First-principles data

| compound | space group | system | functional | result |
|---|---|---|---|---|
| CsRh8Al6Te2 | P4/mmm | - | r²SCAN | surface energy of the lowest termination of the easiest face 0.24 J/m²; work function of the lowest termination of the easiest face 0.98 eV |
| ZnAl3SnN5 | I-4 | (100) surface | r²SCAN | ionization energy 5.44 eV |
| Na8Li2H(CH3)(CN2)4 | P-1 | - | HSE | calculated least direct gap 4.96 eV |
| Al6 Ni3 Ru2 | Immm | (100) facet, no spin | r²SCAN | work function 4.83 eV |
| O48 Se1 Sn15 Zn16 | R3 | - | r²SCANh | volume 11.2 Å³/atom |
| N8 Na1 Ti7 | Fm-3m | - | r²SCAN | calculated band gap 0.00 eV |
| Li2 N8 Sc2 Zr5 | P-3m1 | - | r²SCAN | bulk modulus 198 GPa |
| Ba2LuBO2N2 | P4/mmm | (101) surface | r²SCAN | surface energy 0.81 J/m2 |
| B5 Ge1 Si1 | C2 | - | a fit to the RPA's screening (on r²SCAN's bands) | inverse range of the screening 1.37 Å⁻¹ |
| Cs1 Sb2 Te2 Y3 | R-3m | - | r²SCAN+rVV10 | net magnetic moment 0.00 μB/atom |
| NiAs-type nickel bismuthide | - | (10-11) facet, no spin | r²SCAN | surface energy 0.83 J/m2 |
| Ag4 Al1 I3 Te2 | I-4m2 | - | HSE | calculated least direct gap 1.68 eV |